r2SCAN run on S at the Σ9 (221)[1-10] symmetric tilt grain boundary in fcc Rh, most stable site, one solute atom per 0.87 nm² finished: r_min(S–Rh) measured from the solute = 2.20 angstrom, Bader partial charge of the S impurity atom = -0.33 e, Voronoi polyhedral volume of the S solute atom = 11.2 Å^3